First-principles data

MoW3Se8, sheet, on the lattice of MoW3S8; PBEsol; mean electron effective mass: 2.62 m_e
NbS2Cl2 (C2/m), -2.4% uniaxial strain along [001]; GW (G0W0@PBEsol); calculated smallest direct gap: 2.407 eV